* atomic O adsorbate on the W(110) slab, the most weakly bound atom of an adsorbed layer of 10.5 O atoms/nm² (6 per cell), with the others left on the surface, most stable site: rev-vdW-DF2 O vibrational frequency (lowest of three modes, frozen lattice) 369 cm-1, second lowest of the three O normal-mode frequencies in a rigid host 422 cm-1, vibrational wavenumber of O in the frozen host (highest of its three modes) 556 cm-1